Calculated properties

[r²SCAN+rVV10] (110) SiSe₂ surface in No. 122: E_surf = 0.67 J m⁻²
[r²SCAN+U] YMoO3 in Pnma: enthalpy of formation = -2.96 eV/atom
[r2SCAN] Ce₂In₃Ge₃ in No. 47: mean atomic volume = 23.1 Å^3/atom
[Boltzmann equation in r²SCAN] Y₃CoO₆ in No. 36: fractional contribution of intermode tunnelling to κ_ph at T = 300 K from the phonon Boltzmann equation in r2SCAN = 12.75 %, mode-averaged phonon linewidth normalized by frequency at 300 K with the r2SCAN meta-GGA = 2.6 %
[r2SCAN] La₂InO₂ in No. 139: enthalpy of formation = -2.66 eV/atom
[perturbation theory (r²SCAN)] Sc2Se2S in C2/m: electronic contribution to the dielectric constant as entered in AMSET = 8.1
[r2SCAN] Sc3InN2 in P63/mmc: ρ_ph(300 K) along the best-conducting direction (r2SCAN, SOC-corrected where applicable) = 12.21 μΩ-cm
[PBEsol] Pt₇Sb in No. 225: logarithmic average phonon frequency ω_log = 8.4 meV, London penetration depth λ_L in the clean limit = 64 nm, superconducting coherence length in the clean limit = 299 nm, relative width of the superconducting gap distribution on the Fermi surface = 84 %, product λ⟨ω²⟩ of EPC constant and mean square phonon frequency = 59 meV²